Bi2S2Te [R-3m], 2D sheet, layer count 3 by HSE06+D3 => CBM depth below vacuum 4.76 eV
LiScI4 (lithium scandium iodide) [C2/m], 2D sheet, layer count 4 by HSE06+D3 => CBM depth below vacuum 4.13 eV
Na3Sr3Sb2Bi, (10-10) film, about 14 Å thick (on the ordered crystal's own axes) by PBEsol => CBM depth below vacuum 2.42 eV
MgAg2GeSe4 (100) surface [I-4], 14.8 Å thick film by HSE06 => CBM depth below vacuum 4.94 eV
KCN [Pmmn], (001) surface, 10.5 Å film by MVS => CBM depth below vacuum 1.34 eV
CuB2C8N8, 2D sheet by HSE06 => CBM depth below vacuum 6.07 eV
Ti2RuNiSb2 (titanium ruthenium nickel antimonide) [I-42d], (110) facet, 8.5 Å thick film by r2SCAN => CBM depth below vacuum 4.06 eV
MgHg3Te4 (magnesium mercury telluride) [R3m], (11-20) facet, 11.5 Å thick film by HSEsol => CBM depth below vacuum 4.23 eV
Hg2ZnS3 (mercury zinc sulfide) [Cmc2_1], (100) facet, 12.1 Å thick film by r2SCAN => CBM depth below vacuum 4.61 eV
GaAlTe3 (gallium aluminum telluride) [Cc], (010) facet, 12.6 Å thick film by HLE17 => CBM depth below vacuum 5.20 eV
CdTiTeO6 [P312], (11-20) surface, 7.7 Å film by PBEsol => CBM depth below vacuum 5.61 eV
As2O3 [C2], 2D sheet, layer count 4 by HSE12s => CBM depth below vacuum 1.86 eV
Cu2SnBr6 (copper tin bromide), 2D sheet by HSE06 => CBM depth below vacuum 5.21 eV
LaCoC2 (lanthanum cobalt carbide) [Cc], (010) facet, 13.5 Å thick film by AM05 => CBM depth below vacuum 2.53 eV
Al3PAsSb (110) surface [C222_1], 11.0 Å thick film by PBEsol => CBM depth below vacuum 4.41 eV
RhSbS (001) surface [P2_13], 6.0 Å thick film by PBEsol => CBM depth below vacuum 4.52 eV
SrCaCu2P2 (strontium calcium copper phosphide) [P-3m1], (11-20) facet, 6.0 Å thick film by HISS (remark: doubtful: this k-mesh is coarse for a metal) => CBM depth below vacuum 2.98 eV
TaIrO4 (tantalum iridium oxide) [C2/m], (001) facet, 12.7 Å thick film by HISS+SOC => CBM depth below vacuum 2.61 eV
MgLu2TiO6 (magnesium lutetium titanium oxide) [R-3], (11-20) facet, 8.1 Å thick film by HISS => CBM depth below vacuum 1.93 eV
Na2AgCl3 (sodium silver chloride) [I4/mmm], (001) facet, 8.3 Å thick film by r2SCAN => CBM depth below vacuum 2.39 eV
LaYS3 (lanthanum yttrium sulfide) [P2_1/m], (100) facet, 15.6 Å thick film by HISS => CBM depth below vacuum 4.12 eV
In4Se3S, neutral missing Se atom (VSe) (site 3 of 6) in a sheet, 32-atom supercell by r²SCAN+rVV10 (remark: doubtful) => CBM depth below vacuum 4.88 eV
LiYS2 [I41/amd], (101) surface, 9.7 Å film by EV93 => CBM depth below vacuum 2.79 eV
KMnO4 (potassium manganese oxide) [Pnma], (001) facet, 11.1 Å thick film by HISS => CBM depth below vacuum 5.36 eV